wurtzite AlN with Hf on 6.25% of the cation sites and compensating vacancies on 2.08% of the cation sites ((0001) film at -1% biaxial strain, one quasi-random Al44Hf3N48 cell, uniform polarization reversal through the layered hexagonal structure) was studied in r2SCAN+rVV10, where its average anion displacement during polarization switching, measured against the cations equals 1.189 angstrom and its effective charge of an anion over its travel equals -2.94 e.

Within PBE0-D3(BJ)//ωB97X-D3(BJ), the gas-phase insertion IrH(PF3)4 + SiH2 → Ir(SiH3)(PF3)4 (remark: the same calculation in ωB97M-V missed its lab check on transition metals' reaction enthalpies) is found to have a 298 K reaction enthalpy of -279.9 kJ/mol.

A Ga atom (bonded to 5 O; 3.85 Å from the defect) at an O vacancy (charge +2; the missing O was bonded to 3 Ga; nearest metals Ga at 2.3 Å, Ga at 2.3 Å, Ga at 2.9 Å, Ga at 3.0 Å and Zn at 3.3 Å) in amorphous gallium zinc oxide with an atomic Ga:Zn ratio of 5:1 was studied in DFT (r2SCAN) (remark: not checked against measurements; a learned potential made the glass; includes a lasting rearrangement of the glass; without the cell's charged background, about 0.2 eV higher per unit of positive charge; with the core hole its sign may differ), where its ΔEB(Ga 1s, initial state) with respect to the pristine-film Ga average equals 0.04 eV and its Ga 1s binding energy shift without final-state effects, relative to the same atom in the absence of the defect equals -0.02 eV.

the reaction AlH3(N(CH3)3)* → AlH3* + N(CH3)3* on Al-terminated Al3Ti(110) precovered with 7.1 CH3 per nm² (in-plane cell area 1.4 nm²) was studied in harmonic transition-state theory on rev-vdW-DF2 (remark: this method missed its lab check on clean surfaces' barriers; the layer has a lower arrangement that the search missed; the search may have missed a lower arrangement of the layer; the layer is metastable; may be too fast, as any rise to the separated fragments isn't counted), where its log10 γ (reaction probability per gas-phase collision with the surface, no blocking by the layer, 300 °C) equals -0.1.

a parallel-aligned GaS homobilayer with AbbA-BccB stacking order (under a normal load of 4 GPa, stacking sequence read from the bottom, uppercase = anion) was studied in HSE06-D3(BJ) on r2SCAN+rVV10 geometries (remark: not checked against measurements), where its out-of-plane potential difference (top minus bottom, in vacuum) equals -21.4 mV.

Within RPBE//rev-vdW-DF2, CHF2* → CF2* + H* on Rh(100) is found to have an ETS − EIS, with the adsorbed reactant as initial state of 0.30 eV.

C on Al's site in wurtzite AlN (P63mc) (charge +2, Cs symmetry, local vibrational mode: the highest of 3) was studied in RPBE at r2SCAN's lattice, where its vibrational frequency in the harmonic approximation equals 1088 cm⁻¹.

A C–P defect pair (CSi–PSi) in 4H-silicon carbide (P63mc, No. 186) (both on k sites of Si, spin moment 1 μB in charge state 0 and 0 μB in charge state -1) was studied in DD-r2SCAN + one-dimensional multiphonon theory with HSE06 coupling (remark: one charge is never the lowest (negative U); from an extrapolated curve; other routes probably dominate; such values missed their lab check badly, and real capture can be far faster), where its direct multiphonon hole capture cross-section at 300 K, charge state -1 equals 2.1e-22 cm².

The band of the C-H stretch of CH2 bonded to C and N (the 2nd highest in wavenumber of 4 such; 3 modes per cell) at the reacting site after the step Si-H* + Hf(NEt2)4 → Si-Hf(NEt2)3* + HNEt2 on Si(100)-(2×1):H with one H bonded to each Si of every dimer (in-plane cell area of 1.2 nm²) was studied in r2SCAN+rVV10 (remark: the product may have lower forms), where its harmonic band position averaged over modes with intensities as weights equals 2948 cm⁻¹, its anharmonicity-corrected wavenumber (Morse model) equals 2811 cm⁻¹ and its harmonic band position after H → D exchange equals 2170 cm⁻¹.

Within PBEsol ΔSCF on r2SCAN geometries, an added C atom (bonded to 1 Ta at 1.95 Å and 3 Hf at 2.19 to 2.37 Å; 2.2 Å into the monoclinic HfO2(001) from the electrode's outer plane) at C on O's site (2.2 Å into the monoclinic HfO2(001) from the electrode's outer plane) in a stack of monoclinic HfO2(001) between TaN(001) electrodes (remark: atoms' shifts narrowly missed their lab check; one small model of the interface; the stack has a lower, rebuilt form; the oxide's binding energies are probably too high) is found to have a C 1s CEBE (zero at EF, scale calibrated to one measured line) of 282.08 eV.

Within HSE06+D3(BJ)//r2SCAN+rVV10, the Re_n cluster (n = 2) adsorbed on a 1T-phase PtSe2 monolayer (unreacted with the surface) (remark: the same calculation in r2SCAN+rVV10 missed its lab check; rests on an intact structure that is metastable against reacting with the surface; the program warned about an electronic state) is found to have an energy change on going from the flat-lying to the heaped or upright form of -0.50 eV.

C2H4 on clean Ti(0001) (non-dissociative adsorption, θ = 0.84 nm⁻²) was studied in vdW-DF2 (remark: the same calculation in r2SCAN+rVV10 missed its lab check; at best metastable, as a reacted form is lower in r2SCAN+rVV10), where its energy of adsorption, negative when adsorption is favorable equals -1.49 eV.